{"formula": "stibiocolumbite (SbNbO₄)", "case": "tin replacing antimony, 12.5% Sn doping", "xc": "DFT-r2SCAN", "net spin magnetic moment per cell [μB]": 1}
{"formula": "tetragonal zirconium(IV) oxide", "case": "scandium replacing zirconium, 1/8 substitution", "xc": "r²SCAN+rVV10", "net spin magnetic moment per cell [μB]": 0.988, "maximum site-projected spin moment [μB]": 0.079}
{"formula": "zinc metavanadate (ZnV₂O₆)", "sg": "C2", "case": "neutral vacant zinc site, 36 atoms per supercell", "xc": "DFT (LDA)", "net spin magnetic moment per cell [μB]": 0.000, "maximum site-projected spin moment [μB]": 0.000}
{"formula": "magnesium metavanadate (MgV₂O₆)", "sg": "C2/m", "case": "neutral magnesium-on-vanadium antisite, 27 atoms per supercell", "xc": "DFT-r2SCAN", "net spin magnetic moment per cell [μB]": 1, "maximum site-projected spin moment [μB]": 0.416}
{"formula": "stishovite (silicon(IV) oxide)", "sg": "P4₂/mnm", "case": "neutral vacant silicon site, 24 atoms per supercell", "xc": "WC", "remark": "doubtful: the moment doesn't fit the electron count, so bands are partly filled on this k-mesh", "net spin magnetic moment per cell [μB]": 3.219, "maximum site-projected spin moment [μB]": 0.451}
{"formula": "spinel CdIn2O4", "sg": "Fd-3m", "case": "Au substituting for Cd, 1 in 4", "xc": "DFT-PBE", "net spin magnetic moment per cell [μB]": 1.04, "maximum site-projected spin moment [μB]": 0.458}
{"formula": "willemite-II trisilicon tetranitride", "case": "carbon replacing nitrogen, 12.5% C doping", "xc": "DFT-r2SCAN", "net spin magnetic moment per cell [μB]": 1, "maximum site-projected spin moment [μB]": 0.394}
{"formula": "Sc₅In₂N₇", "sg": "C2/m", "case": "neutral vacant scandium site (site 2 of 3), 42 atoms per supercell", "xc": "PBE0", "remark": "doubtful", "net spin magnetic moment per cell [μB]": 1}
{"formula": "rock-salt BaTe", "sg": "Fm-3m", "case": "neutral H interstitial, 32-atom cell", "xc": "AM05", "net spin magnetic moment per cell [μB]": 1, "maximum site-projected spin moment [μB]": 0.156}
{"formula": "Sn₅SiGe₆", "sg": "P3m1", "case": "arsenic replacing germanium (site 5 of 6), 5.56% As doping", "xc": "DFT-PBEsol", "remark": "doubtful", "net spin magnetic moment per cell [μB]": 0.327, "maximum site-projected spin moment [μB]": 0.013}
{"formula": "MnBi₂Se₄", "sg": "P1̄", "case": "tin replacing bismuth (7-fold site), 1/8 substitution", "xc": "DFT-PBEsol", "remark": "not the ground state", "net spin magnetic moment per cell [μB]": 19, "maximum site-projected spin moment [μB]": 4.094}
{"formula": "Ca₃AsSb", "sg": "Pmm2", "case": "lanthanum replacing calcium (6-fold site), with 8.33% lanthanum and -1% equibiaxial strain parallel to (001) in the ordered crystal's frame", "xc": "DFT-PBE", "remark": "doubtful: the moment doesn't fit the electron count, so bands are partly filled on this k-mesh", "net spin magnetic moment per cell [μB]": 0.853, "maximum site-projected spin moment [μB]": 0.077}
{"formula": "HfZrSi₂O₈", "sg": "I4̄m2", "case": "antimony replacing silicon (site 1 of 2), 1/6 substitution", "xc": "RPBE", "net spin magnetic moment per cell [μB]": 1, "maximum site-projected spin moment [μB]": 0.338}
{"formula": "ordered Ga₁.₅Al₀.₅O₃", "sg": "Cm", "case": "neutral vacant gallium site (site 2 of 3), 40 atoms per supercell", "xc": "DFT-PBE", "net spin magnetic moment per cell [μB]": 3, "maximum site-projected spin moment [μB]": 0.647}
{"formula": "ordered Hg₀.₅Zn₀.₅S", "sg": "P6₃mc", "case": "gold replacing mercury, 1/8 substitution", "xc": "DFT-r2SCAN", "remark": "doubtful: the moment doesn't fit the electron count, so bands are partly filled on this k-mesh", "net spin magnetic moment per cell [μB]": 0.778, "maximum site-projected spin moment [μB]": 0.176}
{"formula": "Cs₂CrS₂", "sg": "Ibam", "case": "bromine replacing sulfur, 25% Br doping", "xc": "rSCAN", "net spin magnetic moment per cell [μB]": 9, "maximum site-projected spin moment [μB]": 3.971}